Calculated properties

According to r²SCAN, N on Si's site with added H near the interface of Si2N2O on Si(001) (3.9 Å into the Si from interface 1) (remark: one site in one model; an unsure charge correction; not checked against measurements) has a defect binding energy (positive if binding is favorable) relative to H_i placed 8.4 Å inside the Si, with the Fermi energy at the VBM of Si of 3.24 eV and a binding energy relative to interstitial H at a depth of 8.4 Å in the Si (positive if bound) with the Fermi level at Si midgap of 3.24 eV.